[RPBE ΔSCF on r2SCAN+rVV10 geometries] bare Co(0001), surface Co atom (bonded to 9 Co, and to 2 C and Co of the adsorbate; 0.3 Å above the adsorbate-free surface's top heavy atom) beside reacted CoCp2 (split into C10H8Co (on Co) and 2 × H (on Co)), coverage 1.19 per nm² (remark: its lab check passed, but had no case like this; other products may be lower; about the mean of a spin-split line): Co 2p3/2 relative binding energy (substrate line set to zero) = -0.25 eV
[RPBE ΔSCF on r2SCAN+rVV10 geometries] clean CoSi2(111) surface with Si–Co–Si trilayer termination, Co atom (bonded to 3 C and N, and to Si of the surface) of intact adsorbed Co(CO)3(NO), adsorbate coverage of 0.91 per nm² (remark: not checked against measurements; at best metastable, as a reacted form is lower; less sure for a transition metal in a compound): EB(Co 2p3/2) + φ(adsorbate-free surface) − EB(Co 2p3/2 of gaseous Co(CO)3(NO), site bonded to N and 3 C) = -2.67 eV